Computed values

crystal, symmetry, method, result
SrCu5In2, Immm, r2SCAN, quadrupole coupling size (In) 257 MHz; highest NQR line (In) 42.8 MHz
Cs2Cu2PuO6, C2/m, r2SCAN+U, quadrupole coupling size (Cu) 20.5 MHz; highest NQR line (Cu) 10.8 MHz
ScGaAl, P63/mmc, r2SCAN, quadrupole coupling size (Ga) 18.6 MHz; highest NQR line (Ga) 9.31 MHz; field gradient Vzz (Al) 1.95 ×10²¹ V/m²; field gradient's asymmetry (Al) 0.00; quadrupole coupling size (Al) 6.91 MHz; highest NQR line (Al) 2.07 MHz
NiZnGa, Pmmm, r2SCAN, quadrupole coupling size (Zn) 31.5 MHz; highest NQR line (Zn) 9.16 MHz; field gradient Vzz (Ga) 16.2 ×10²¹ V/m²; field gradient's asymmetry (Ga) 0.59; quadrupole coupling size (Ga) 66.8 MHz; highest NQR line (Ga) 35.3 MHz
LiSr2TaN3F, Pbca, r2SCAN, quadrupole coupling size (Ta) 1719 MHz; highest NQR line (Ta) 362 MHz; field gradient Vzz (F) -0.62 ×10²¹ V/m²; field gradient's asymmetry (F) 0.52
Na2CaZnBi2, Pmc21, r2SCAN+rVV10, quadrupole coupling size (Zn) 6.84 MHz; highest NQR line (Zn) 1.83 MHz
MoNi14Al, P4/mmm, r2SCAN, quadrupole coupling size (Al) 0.483 MHz; highest NQR line (Al) 0.145 MHz
Ca3InH2, Cmcm, r2SCAN, quadrupole coupling size (H) 0.0033 MHz; highest NQR line (H) 0.0029 MHz
Li2Sr4Al2Ta2ON8, P21/c, r2SCAN, quadrupole coupling size (Al) 3.12 MHz; highest NQR line (Al) 0.892 MHz; field gradient Vzz (Ta) 13.4 ×10²¹ V/m²; field gradient's asymmetry (Ta) 0.68; quadrupole coupling size (Ta) 1024 MHz; highest NQR line (Ta) 209 MHz
BiGaTeO6, P-31c, r2SCAN, quadrupole coupling size (Ga) 8.84 MHz; highest NQR line (Ga) 4.42 MHz; field gradient Vzz (Te) 2.97 ×10²¹ V/m²; field gradient's asymmetry (Te) 0.00; field gradient Vzz (O) 9.91 ×10²¹ V/m²; field gradient's asymmetry (O) 0.95
Ti2Ta3Nb2, C2/m, r2SCAN, quadrupole coupling size (Nb) 13.3 MHz; highest NQR line (Nb) 2.14 MHz
HfNbAl, Imma, r2SCAN, quadrupole coupling size (Nb) 95.2 MHz; highest NQR line (Nb) 15.9 MHz; field gradient Vzz (Al) 3.23 ×10²¹ V/m²; field gradient's asymmetry (Al) 0.85; quadrupole coupling size (Al) 11.5 MHz; highest NQR line (Al) 3.10 MHz